First-principles data

At the DFT-HSE06 level, Zr3SeCl7 in P3m1 shows a calculated layer band gap of 1.34 eV. According to r²SCAN+rVV10, In3TeCl7 in Cm has a calculated layer band gap of 2.90 eV and a calculated layer band gap with spin-orbit coupling of 2.69 eV. According to r²SCAN+rVV10, hexagonal YFe in P63/mmc has a calculated layer band gap of 0.00 eV. At the DFT-HSE06 level, orthorhombic Na2S·5H2O in Cmcm shows a calculated layer band gap of 3.21 eV.